Computed values

TlDyS2 (thallium dysprosium sulfide) [No. 166]
functional: the Wannier-Mott model (on r²SCAN's masses and permittivity)
remark: by the Wannier-Mott model
binding energy of the lowest singlet exciton on G0W0's levels: 0.082 eV

Hg3ZnS4 (mercury zinc sulfide) [No. 215]
functional: the Wannier-Mott model (on r²SCAN's masses and permittivity)
remark: by the Wannier-Mott model
binding energy of the lowest singlet exciton on G0W0's levels: 0.0072 eV

Mg2CdTe3 [Cc]
functional: the Wannier-Mott model (on r²SCAN's masses and permittivity)
remark: by the Wannier-Mott model
binding energy of the lowest singlet exciton on G0W0's levels: 0.052 eV